DFT results

compound, case, functional, remark, log10 kf(200 °C) in s⁻¹, log10 kf(300 °C) in s⁻¹, log10 kf(400 °C) in s⁻¹, "log10 of the reverse rate coefficient in s⁻¹ per surface site at 300 °C, for unit coverages of the reacting species"
the reaction Ru(C2H4)Cp(CO)2* → RuCp(CO)2* + C2H4* on Ru(0001), -, harmonic transition-state theory on optB88-vdW//rev-vdW-DF2, "the same calculation in rev-vdW-DF2 missed its lab check on barriers; the barrier may be far too high, as the path may not begin at the reactant's lowest pose", -1.0, 1.3, 2.9, 1.4
N2H4* dissociation to 2 NH2* on the Mo(110) surface covered with 1.7 (CH3)3CN per nm², 1.75 nm² cell, harmonic transition-state theory on rev-vdW-DF2, this method missed its lab check on clean surfaces' barriers, 11.6, 12.0, 12.2, -13.1